Calculated properties

A neutral Cu monovacancy (site 2 of 2) in monoclinic CaPd6Cu6 (#12) (26-atom cell) was studied in HSE03, where its average DOS within approximately ±0.4 eV of the Fermi level equals 0.245 states/eV per atom.
Within PBEsol, rhombohedral Ca4Pt3Ag (#166) is found to have a heat of formation of -0.70 eV atom⁻¹.
Within PET-OMat-S (machine-learned potential), a neutral Ga-on-Hf antisite (next to 10 Cu, 2 Ga and 2 Hf) in Hf2Cu3Ga (Fmmm) (36-atom cell, from the pure elements) is found to have an energy of formation of 0.87 eV.
the rhombohedral KNaHg2Br6(11-20) surface (#148) (3.6 Å film) was studied in r2SCAN, where its EA equals 3.50 eV.
Within HSE06, a neutral Ge monovacancy (site 5 of 5) in monoclinic ordered GeSe0.4Te0.6 (#8) (30-atom cell) is found to have a calculated E_gap (HOMO-LUMO) of 0.000 eV.
Within B3LYP, orthorhombic La3ScH4I8 (#44) (remark: doubtful: it includes the strain energy of another functional's geometry) is found to have an E_mix (ref. LaHI2 and ScHI2, both P63/mmc) of 24.11 meV per atom.
Ba2AuAs (Immm) was studied in PBEsol, where its Hill shear modulus equals 23.73 GPa, its Young's modulus E in the Hill approximation equals 59.79 GPa, its Poisson's ratio (Hill) equals 0.260, its polycrystalline longitudinal elastic wave velocity v_l equals 3.114 km/s, its v_t (polycrystal) equals 1.774 km/s and its Debye temperature from elastic constants equals 188.7 K.
Within PBEsol, the rhombohedral CdGaSbTe(11-20) surface (#160) (4.4 Å film) is found to have an ionization potential of 5.16 eV.